{"formula": "orthorhombic RbSc3F10", "sg": "Pmma, No. 51", "xc": "DFT (r2SCAN)", "electrons per atom (filled shells, Rb 4p)": 6.0, "band centre from the valence band top (filled shells, Rb 4p) [eV]": -6.95, "electrons per atom (filled shells, Sc 3d)": 1.0, "band centre from the valence band top (filled shells, Sc 3d) [eV]": -2.62, "electrons per atom (filled shells, F 2p)": 5.6, "band centre from the valence band top (filled shells, F 2p) [eV]": -1.84}
{"formula": "Mg2Zr3TaN6", "sg": "C2/m", "xc": "DFT (r2SCAN)", "electrons per atom (filled shells, Zr 4d)": 2.4, "band centre from the Fermi level (filled shells, Zr 4d) [eV]": -4.45, "electrons per atom (filled shells, Ta 5d)": 3.0, "band centre from the Fermi level (filled shells, Ta 5d) [eV]": -4.65, "electrons per atom (filled shells, N 2p)": 4.4, "band centre from the Fermi level (filled shells, N 2p) [eV]": -4.83}
{"formula": "hexagonal Ta4InGeC2", "sg": "P-6m2, No. 187", "xc": "DFT (r2SCAN)", "electrons per atom (filled shells, Ta 5d)": 3.9, "band centre from the Fermi level (filled shells, Ta 5d) [eV]": -3.62, "electrons per atom (filled shells, In 5s)": 1.1, "band centre from the Fermi level (filled shells, In 5s) [eV]": -6.34, "electrons per atom (filled shells, In 5p)": 2.2, "band centre from the Fermi level (filled shells, In 5p) [eV]": -3.68}
{"formula": "alpha-lithium metaborate", "xc": "DFT (r2SCAN)", "electrons per atom (filled shells, B 2p)": 1.1, "band centre from the valence band top (filled shells, B 2p) [eV]": -4.68, "electrons per atom (filled shells, O 2p)": 5.0, "band centre from the valence band top (filled shells, O 2p) [eV]": -2.64}
{"formula": "mullite-type YbMn2O5", "xc": "r²SCAN+U", "electrons per atom (filled shells, O 2p)": 5.0, "band centre from the Fermi level (filled shells, O 2p) [eV]": -3.52}
{"formula": "tetragonal CeRhC2", "sg": "P43, No. 78", "xc": "DFT (r2SCAN)", "electrons per atom (filled shells, Ce 5d)": 1.8, "band centre from the Fermi level (filled shells, Ce 5d) [eV]": -3.65, "electrons per atom (filled shells, Ce 4f)": 1.2, "band centre from the Fermi level (filled shells, Ce 4f) [eV]": -0.40, "electrons per atom (filled shells, Rh 4d)": 8.0, "band centre from the Fermi level (filled shells, Rh 4d) [eV]": -3.11}
{"formula": "Ag14Mn2Se9", "sg": "P-3", "xc": "DFT (r2SCAN)", "electrons per atom (filled shells, Ag 4d)": 9.9, "band centre from the Fermi level (filled shells, Ag 4d) [eV]": -4.00, "electrons per atom (filled shells, Mn 3d)": 5.4, "band centre from the Fermi level (filled shells, Mn 3d) [eV]": -3.15, "electrons per atom (filled shells, Se 4p)": 4.9, "band centre from the Fermi level (filled shells, Se 4p) [eV]": -3.35}
{"formula": "hexagonal Tc3Pt", "sg": "P63/mmc, No. 194", "xc": "DFT (r2SCAN)", "electrons per atom (filled shells, Tc 4d)": 6.0, "band centre from the Fermi level (filled shells, Tc 4d) [eV]": -3.10, "electrons per atom (filled shells, Pt 5d)": 8.8, "band centre from the Fermi level (filled shells, Pt 5d) [eV]": -4.44}